Simulation summary

HSE06-D3(BJ)//r2SCAN+rVV10 with a ωB97M-V cluster correction run on α-cristobalite SiO2(101) with 4.9 Cl per nm², etch step (*O)3SiCl + HF(g) + NH3(g) → (*O)3SiF + HCl(g) + NH3(g) (HF replacing Cl, with NH3 as the proton's relay), 1.63 nm² cell (remark: not checked against measurements) finished: E(slab with both reactants co-adsorbed) − E(slab) − ΣE(isolated molecules) = -0.88 eV, energy of reaction for infinitely separated reactants and products = -0.49 eV